At the r2SCAN level, BaY4Ga5 [Cmcm] (element: Y) shows an avg. screening shift (Y 3d5/2) of 0.12 eV.